Calculations on interstitial As in 4H-carborundum (ground-state configuration along the migration path) with HSE06 (remark: a rival form or path lies close; not checked against measurements) yield a trace of the relaxation volume tensor for q = +1, E$_F$ at the VBM of 27.7 Å^3 and a trace of the relaxation volume tensor for q = +1, E$_F$ at the CBM of 28.1 Å^3. With r²SCAN+rVV10, we obtain for ZnEt2 adsorbed on bare InP(110) (coverage 0.68 per nm², intact) (remark: this method missed its lab check) an adsorption energy, negative when adsorption is favourable of -1.19 eV. With r2SCAN, we obtain for BaRu3Sn6 (space group Cmcm) (axes c < a < b) a lattice parameter a of 8.139 Å, a unit-cell edge length b of 26.328 Å and a c-axis length of 4.468 Å. With HSE06, we obtain for a Cu–N defect pair (Cu$_{\mathrm{i}}$–N$_{\mathrm{O}}$) in low quartz (silicon(IV) oxide) (charge +2, spin 1, about C1 symmetry, nucleus: Cu with 1 N at 1.85 Å and 2 O at 1.91 to 2.21 Å, part of the defect, 1.85 Å from the atom with the most spin) a net spin within the atom's Voronoi cell of 0.760 electrons, a spin-up minus spin-down s occupation in the atom's PAW sphere of 0.039 electrons, a N$_p$↑ − N$_p$↓ in the atom's PAW sphere of -0.001 electrons and an integrated d spin density inside the atomic PAW sphere of 0.708 electrons.